DFT results

HfAl2Mn3 (space group P4/mmm, tetragonal) by r2SCAN => minimum optical phonon frequency ω_min at the Γ point (imaginary modes negative) 116.6 1/cm
Cd4SSe2Te (space group P-4m2) by PBEsol+D3 => minimum optical phonon frequency ω_min at the Γ point (imaginary modes negative) 19.56 1/cm
RhAlF6 (space group R-3, rhombohedral) by HISS => minimum optical phonon frequency ω_min at the Γ point (imaginary modes negative) 141.4 1/cm
MgCuO2 (space group Cmme, orthorhombic), +1.5% uniaxial strain along [010] by HSE06 => minimum optical phonon frequency ω_min at the Γ point (imaginary modes negative) -239.8 1/cm
ordered In0.5Ga0.5Sb0.25As0.75 (space group P3m1, trigonal) by PBEsol => minimum optical phonon frequency ω_min at the Γ point (imaginary modes negative) 33.74 1/cm, κl,avg (300 K) 12.61 W m⁻¹ K⁻¹, phonon thermal conductivity κph in the plane normal to c at 300 K 13.33 W m⁻¹ K⁻¹, phonon thermal conductivity along the c-axis at 300 K 11.17 W m⁻¹ K⁻¹, average lattice thermal conductivity of the isotopically pure crystal at 300 K 12.69 W m⁻¹ K⁻¹
TiTa3Si2 (space group Fmm2, orthorhombic), +0.5% biaxial strain in the (001) plane by PET-OMat-S (machine-learned potential) => minimum optical phonon frequency ω_min at the Γ point (imaginary modes negative) 103.4 1/cm
ordered Mg0.5Hg0.25Zn0.25Te (space group Pmm2, orthorhombic), +1.6% biaxial strain in the (100) plane, other dimensions held by r2SCAN => minimum optical phonon frequency ω_min at the Γ point (imaginary modes negative) 28.13 1/cm
Cu2CdHfSe2Te2 (space group Fmm2, orthorhombic) by PBEsol => minimum optical phonon frequency ω_min at the Γ point (imaginary modes negative) 34.75 1/cm